First-principles data

## Cd₂GeLaSn in I4mm
GGA-PBEsol results
electrical resistivity at 300 K: 27.3 μΩ cm

## cubic Laves phase Co₂Zr, +1.6% uniaxial strain along [001]
GGA-PBEsol results
electrical resistivity at 300 K: 44.0 μΩ cm

## AuBaMg₂ in R3m
GGA-PBEsol results
electrical resistivity at 300 K: 31.4 μΩ cm

## Au₂Ca₃ in P3̄m1
r²SCAN results
electrical resistivity at 300 K: 29.7 μΩ cm

## Pd in Fm-3m, +2.4% uniaxial strain along [110]
r²SCAN results
electrical resistivity at 300 K: 9.7 μΩ cm
measured: unstrained Pd (Fm-3m): resistivity = 10.54 μΩ cm (293 K)

## Ba₂InSn₃ in Cm
GGA-PBEsol results
electrical resistivity at 300 K: 131.4 μΩ cm

## BNZr₃ in R32
GGA-PBEsol results
electrical resistivity at 300 K: 90.7 μΩ cm

## CuTiW in P4/nmm
r²SCAN results
electrical resistivity at 300 K: 14.0 μΩ cm

## Sr2Pt2Al in Immm, on the lattice of Sr2Pt2Sn
GGA-PBEsol results
electrical resistivity at 300 K: 19.6 μΩ cm

## Pt2AuCu in P4/mmm
r²SCAN results
electrical resistivity at 300 K: 5.6 μΩ cm

## IrRu₇ in Fm3̄m
GGA-PBEsol results
electrical resistivity at 300 K: 7.8 μΩ cm

## Si3C in R3m
GGA-PBEsol results
electrical resistivity at 300 K: 23.6 μΩ cm